Computed values

compound, space group, system, functional, remark, highest-frequency Γ mode without LO–TO splitting [cm-1], experimental value
Pb2SeTe, P3m1, -, DFT (PBE), without LO-TO splitting, 114, -
Ni2PI, P-6m2, -, PET-OMat-S (machine-learned potential), without LO-TO splitting, 282, -
ruthenium dioxide (RuO2), "P42/mnm, #136", [001] axis strained uniaxially by -0.5%, GFN1-xTB (tight binding), without LO-TO splitting, 530, "unstrained RuO2 (rutile, P42/mnm): highest zone-centre phonon 716 cm⁻¹ (single crystal, B2g, highest of Raman-active modes only, Raman scattering)"
Au3Ag3Sb2, "Pmm2, #25", -, PET-MAD-S 1.6 (machine-learned potential), doubtful: it relaxed to a cell whose proportions differ from the given one's by over 8%; without LO-TO splitting, 149, -
GaBP2, "P3m1, #156", -, vdW-DF-C09, without LO-TO splitting, 708, -
gold(I) phosphide (Au3P), "P-3m1, #164", -, SevenNet-l3i5 (machine-learned potential), without LO-TO splitting, 216, -
CrOI, -, sheet, MACE-MPA-0 (machine-learned potential), not the ground state; without LO-TO splitting, 453, -
titanium nitride (TiN), -, -, DFT (PBEsol), without LO-TO splitting, 537, -